{"compound": "Ge2 O6 Sn1", "space_group": "#21", "method": "PBE", "calculated min. direct gap [eV]": 2.769}
{"compound": "InGe2SbS5", "system": "sheet, +1.2% biaxial strain in its plane", "method": "HSE06@PBE", "calculated min. direct gap [eV]": 1.192}
{"compound": "O5 Sb1 Ta1", "space_group": "#10", "method": "HSE06@PBE", "calculated min. direct gap [eV]": 2.810}
{"compound": "strontium zirconium oxide (SrZrO3)", "space_group": "#74", "method": "PBE0@PBE", "calculated min. direct gap [eV]": 6.287}